Computed values

Formula  System  Functional  Remark  Result
V_O with added N near the a-Al2O3/a-InGa3Zn2O8 interface  0.4 Å deep in a-Al2O3, measured from interface 2  HISS  one site in one model; includes a wider rearrangement of the stack; an unsure charge correction; the same calculation in HSE06 missed its lab check  trap energy E_T − E_V for the +4/+3 transition, with respect to the a-InGa3Zn2O8 valence band 2.22 eV; trap energy E_T − E_V for the +4/+2 transition, with respect to the a-InGa3Zn2O8 valence band 2.37 eV
an O vacancy near the interface of amorphous HfO2 on amorphous InGa3Zn2O8  5.0 Å into the amorphous InGa3Zn2O8 from interface 2, at a site bonded to 2 Ga + 1 In  HSE06 hybrid DFT  one site in one model; one charge is only metastable; the glass itself may hold the carrier; a nearby site is lower; a lower state of another sort isn't counted; includes a wider rearrangement of the stack; not converged with the cell's size; a lower structure may be missing; this method missed its lab check  trap energy E_T − E_V for the +2/0 transition, with respect to the a-InGa3Zn2O8 valence band 3.13 eV; (+2/0) charge transition level below the CBM of amorphous InGa3Zn2O8 -0.27 eV; trap energy E_T − E_V for the +2/0 transition, with respect to the a-HfO2 valence band 2.91 eV; (+2/0) charge transition level below the CBM of amorphous HfO2 2.64 eV